Q: What does optPBE-vdW give for MnSc2Mg2S6 [#12] (remark: doubtful: it includes the strain energy of another functional's geometry)?
A: The formation energy is -1.67 eV per atom.

Task: estimate the r2SCAN+SOC result for Zn3CuPt [#15].
Answer: density of states within about 0.4 eV of the Fermi level 0.281 states/eV per atom

Task: estimate the r²SCAN result for CuPt2Ti [#123].
Answer: formation energy -0.77 eV per atom

Task: estimate the r2SCAN+D3(BJ)-ATM result for a neutral Ta-on-Ti antisite in Ti2TaMoS8 [Imm2] (24-atom cell, from the pure elements).
Answer: formation energy 0.62 eV

Q: What does LDA give for a tin-on-bismuth substitution in Ti2BiNaO6 [#99] (sublattice concentration 1/4)?
A: The net spin moment of the cell is 1 μB and the largest spin moment on one atom is 0.592 μB.

Task: estimate the r²SCAN result for ScBi2AlO6 [P21/c].
Answer: volume 11.9 Å³ per atom

Task: estimate the PET-OMat-S (machine-learned potential) result for Co5AlPt2Ir4 [#139].
Answer: transverse speed of sound in a polycrystal 2.683 km/s and elastic Debye temperature 374.7 K

Q: What does GGA-PBEsol give for the neutral germanium self-interstitial in IrMgSrGe2 [#119] (supercell size: 25 atoms)?
A: The density of states within about 0.4 eV of the Fermi level is 0.452 states/eV per atom.

Q: What does r²SCAN give for a (100)-oriented surface of AlGaPt2Sr [#119] (8.4 Å thick film)?
A: The surface energy is 1.12 J/m².

Q: What does r2SCAN+D3(BJ)-ATM give for a copper-on-zinc substitution in Zn2Au3Ti [#123] (sublattice concentration 1/8)?
A: The density of states within about 0.4 eV of the Fermi level is 0.427 states/eV per atom, the spin polarisation near the Fermi level is 14.96 %, the net spin moment of the cell is 4.144 μB and the largest spin moment on one atom is 0.864 μB.

Task: estimate the r²SCAN result for the (100) surface of VSnO4 [I41md] (9.8 Å film).
Answer: net magnetic moment 0.17 μB per atom

Task: estimate the DD-RSH-CAM result for MnLiPO5 [#2].
Answer: calculated widest gap near the Fermi level 3.633 eV, calculated gap between filled and empty levels 3.633 eV and largest spin moment on one atom 2.791 μB

Task: estimate the r2SCAN+SOC result for a (100)-oriented surface of IrRuCaSi2 [#119] (6.2 Å thick film).
Answer: work function 4.31 eV

Task: estimate the SevenNet-0 (machine-learned potential) result for the (010) surface of FeCo5Al6 [Cmmm] (6.0 Å film).
Answer: surface energy 2.11 J/m²

Q: What does EAM (force field) give for a (11-20)-oriented surface of Cu3Ag2Pt [#160] (8.1 Å thick film)?
A: The surface energy is 1.56 J/m².

Task: estimate the HISS result for Ru6WTa5 [#71].
Answer: density of states within about 0.4 eV of the Fermi level 0.369 states/eV per atom